Simulation summary

Na4InI5 (Immm) | PET-MAD-S 1.6 (machine-learned potential) | ΔEf: -1.39 eV atom⁻¹
ordered AlSe0.5S0.5 (P2/m) | HSE06 | calculated VBM–CBM gap: 2.30 eV
scandium sesquisulfide (R-3), at 2 GPa | r2SCAN+D3(BJ) | low-frequency dielectric constant: 17.6
AsTeBr (P63mc) | rev-vdW-DF2 (remark: doubtful) | κL along the c axis at room temperature: 0.800 W m-1 K-1
titanium orthosilicate (Cmmm), +1.5% shear strain between [010] and [001] | PBEsol | lowest ω_opt(Γ) (< 0 if imaginary): 92.61 1/cm | mean phonon thermal conductivity κph at a temperature of 300 K: 24.88 W m-1 K-1 | Tr(κL)/3 at room temperature with zero isotopic mass variance: 25.08 W m-1 K-1
bismuth triselenide (P21/m), -3% biaxial strain in the (100) plane | BLYP | total energy per atom referenced to zero strain: 9.339 meV atom⁻¹ | mean in-plane stress σ∥ (positive = tensile): -1.390 GPa
Ta3Ru (Pm-3n) | PBEsol | ΔEf: -0.25 eV atom⁻¹
In3NSb2 (I-4m2) | TM | density of states within about 0.2 eV of the Fermi energy: 0.271 states/eV per atom